First-principles data

Within LMBJ, C2 Hg1 N2 (I4̄2d) (pressure: 2 GPa) is found to have a directionally averaged hole effective mass (harmonic mean) of 2.304 m_0. CS2 (Cmce) (at 4 GPa) was studied in TASK (remark: doubtful), where its directionally averaged hole effective mass (harmonic mean) equals 0.799 m_0. Within TASK, N (Immm) (at 1.5 GPa) (remark: doubtful) is found to have a directionally averaged hole effective mass (harmonic mean) of 4.299 m_0. Br1 C1 N1 (Pmmn) (pressure: 1.5 GPa) was studied in PBEsol+D3(BJ) (remark: doubtful), where its directionally averaged hole effective mass (harmonic mean) equals 1.293 m_0. Ca1 O8 Sb4 Sr1 (Cm) was studied in DFT (LDA), where its directionally averaged hole effective mass (harmonic mean) equals 1.719 m_0. Within DFT-r2SCAN, Rb2TaNbO6 (Imm2) (+1.12% shear strain between [010] and [100]) (remark: doubtful) is found to have a directionally averaged hole effective mass (harmonic mean) of 1.656 m_0. Within DFT-PBEsol, AgSbS2 (Pnma) (+1% biaxial strain in the (010) plane) is found to have a directionally averaged hole effective mass (harmonic mean) of 1.645 m_0, a strain energy of 0.969 meV/atom and an average of the two in-plane principal stresses (tension taken as positive) of 0.724 GPa. Within DFT-r2SCAN, Al1 N5 Sc4 (I4/m) is found to have a directionally averaged hole effective mass (harmonic mean) of 0.385 m_0. Within DFT-r2SCAN, Mg1 S1 Se4 Zn4 (I4̄m2) is found to have a directionally averaged hole effective mass (harmonic mean) of 0.364 m_0. Within r2SCAN+D3(BJ), dry ice (CO₂) (pressure: 0.5 GPa) (remark: doubtful) is found to have a directionally averaged hole effective mass (harmonic mean) of 4.015 m_0. Within DFT (LDA), C₄H₃F₂N (Pbca) (pressure: 1 GPa) is found to have a directionally averaged hole effective mass (harmonic mean) of 2.149 m_0. I4 K1 Sb1 (C2/m) was studied in rev-vdW-DF2 (remark: doubtful), where its directionally averaged hole effective mass (harmonic mean) equals 0.603 m_0.